Simulation summary

Cs<sub>2</sub>Au<sub>2</sub>TiTe<sub>4</sub> (P4<sub>2</sub>/mcm) | r²SCAN+rVV10 | G-modulus 14 GPa | E-modulus 37 GPa
SrHfO3 (Pnma) | r²SCAN+rVV10 | net spin moment 0.00 μ_B/atom
LiCuSiS<sub>3</sub> (101) (P4<sub>2</sub>/mnm) | HSE06, as a correction to r²SCAN+rVV10 | HSE06 ionization potential 6.05 eV | HSE06 electron affinity 2.87 eV
TaSi<sub>4</sub>N<sub>7</sub> (110) (F-43m) | r2SCAN | ionization potential 6.83 eV
BaZnOTe (Cmcm) | r2SCAN | G-modulus 29 GPa | E-modulus 72 GPa
Zn<sub>3</sub>Re<sub>4</sub>Si<sub>5</sub>O<sub>6</sub>N<sub>10</sub> (001) (Pm) | PBEsol (remark: may be polar) | γ<sub>surf</sub> 1.82 J/m²
LiSrCaMg<sub>2</sub>AlN<sub>4</sub> (P2<sub>1</sub>/m) | DD-RSH-CAM with spin-orbit coupling | theoretical energy gap 4.13 eV
TaFeCo (Imma) | r2SCAN | enthalpy of formation -0.09 eV/atom
WTeSe (Pnnm) | r²SCAN+rVV10 | enthalpy of formation -0.34 eV/atom
V<sub>7</sub>S<sub>15</sub> (P-1) | r²SCAN+rVV10 | density ρ 3.41 g/cm^3 | signed distance to the hull of all other phases (positive above) 41 meV/atom | atomization energy per atom 4.64 eV/atom | density of states at the Fermi level 0.19 per eV per atom
MgGeTe<sub>2</sub> (R-3m) | r²SCAN+rVV10 | density ρ 5.52 g/cm^3 | atomization energy per atom 3.19 eV/atom
Li<sub>2</sub>HgIn<sub>2</sub>S<sub>5</sub> (010) (Cm) | r2SCAN | ionization potential 5.96 eV
BaO (F-43m) | r²SCAN+rVV10 | average volume per atom 25.6 Å³/atom
silver beryllium indium telluride AgBe₂InTe₄ (I4̄2m, tetragonal) | HSE06+D3 | average volume per atom 26.4 Å³/atom
RbSrB3O6 (C2221) | r2SCAN | net spin moment 0.00 μ_B/atom
HfW<sub>2</sub>O<sub>6</sub> (P2<sub>1</sub>/c) | r2SCAN | net spin moment 0.00 μ_B/atom
NaCa3RuO6 (R-3c) | r2SCAN | density ρ 4.15 g/cm^3 | signed distance to the hull of all other phases (positive above) -27 meV/atom | atomization energy per atom 5.25 eV/atom
CsAl<sub>3</sub>Sb<sub>2</sub>Te<sub>2</sub> (I-4m2) | HSE06 | theoretical energy gap 1.82 eV
TiTa<sub>3</sub>S<sub>2</sub> (P4/nmm) | vdW-DF3-opt2 | enthalpy of formation -0.82 eV/atom
SrTaO<sub>3</sub> (I4/mcm), neutral O-site vacancy (VO) | r2SCAN | vacancy-induced change in total magnetic moment 0.00 μ_B
NaCl-type SnS | r²SCAN+rVV10 | density ρ 5.15 g/cm^3 | atomization energy per atom 3.67 eV/atom | density of states at the Fermi level 0.013 per eV per atom; vs experiment: SnS (Pnma): cohesive energy 682 kJ/mol (heats of formation); SnS (herzenbergite, GeS type, Pnma): density 5.197 g/cm³ (298 K, X-ray diffraction)
PdSb<sub>32</sub>O<sub>47</sub> (P1) | r²SCANh | net spin moment 0.00 μ_B/atom
HfTi<sub>2</sub>N<sub>3</sub> (10-13) (P6<sub>3</sub>/mmc) | r2SCAN | γ<sub>surf</sub> 2.18 J/m²
SnKSbO₃ (P2₁3, cubic) | r2SCAN | average volume per atom 23.4 Å³/atom